Calculated properties

With optB88-vdW//r²SCAN+rVV10, we obtain for pinacolborane adsorbed on methylated amorphous SiO$_2$ with 2.8 Si-CH$_3$/nm² and 1.4 OH/nm² (model of SiOCH) (1.45 nm² cell) (remark: not checked against measurements; one patch of a glass that a learned potential made; the slab may have a lower form) a molecular adsorption energy (negative if bound) of -0.96 eV.